DFT results

* 1T-hafnium disulfide in P-3m1, trigonal, P = 1 GPa: r²SCAN+D3(BJ) lowest optical phonon at the zone centre (negative if imaginary) 161.8 cm⁻¹
* HgGa$_4$P$_4$Se in R3m, rhombohedral: r²SCAN formation energy -0.4 eV per atom
* Li$_2$CdSiSe$_3$Te in Cm, monoclinic: PET-OMat-S (machine-learned potential) lowest optical phonon at the zone centre (negative if imaginary) 47.60 cm⁻¹
* Mo$_2$Ru$_3$Ni in P3m1, trigonal, applied [11-20]–[1-100] shear of +2.25%: GGA-PBEsol (remark: without LO-TO splitting) highest zone-center phonon frequency 257 cm⁻¹
* chalcopyrite CuBS$_2$: GGA-PBEsol (remark: without LO-TO splitting) highest zone-center phonon frequency 659 cm⁻¹
* W2RuAg in Cmmm: PET-OMAD-S (machine-learned potential) (remark: without LO-TO splitting) highest zone-center phonon frequency 239 cm⁻¹
* BaScCu2Ge2 in P-3m1: LDA formation energy -0.6 eV per atom
* Hf2Mn3Fe in R-3m: GGA-PBEsol (remark: without LO-TO splitting) highest zone-center phonon frequency 341 cm⁻¹
* CeFeGe$_3$ in I4mm, tetragonal, -2% strain applied along the [001] axis: HSE06 volume 17 Å³ per atom
* CaSn$_4$Se$_3$S$_2$ in Cm, monoclinic: r²SCAN formation energy -0.8 eV per atom
* Na$_2$SnGeI$_6$ in R3, rhombohedral: PET-MAD-S 1.6 (machine-learned potential) lowest optical phonon at the zone centre (negative if imaginary) 26.59 cm⁻¹
* rhombohedral SnHgPb$_{3}$Te$_{5}$ in R3m: PET-OMAD-S (machine-learned potential) (remark: without LO-TO splitting) highest zone-center phonon frequency 128 cm⁻¹